* RbCr5S8 in C2/m, No. 12, (001) biaxial strain, ε = +1.5%: HSE12s magnetization M 1.07 μB per atom
* CoNi4Al5 in P3m1, No. 156, 2 GPa: PBEsol DOS within ~0.2 eV of EF 0.688 states/eV per atom, spin polarization near the Fermi level -21.62 %, maximum local spin moment 1.081 μ_B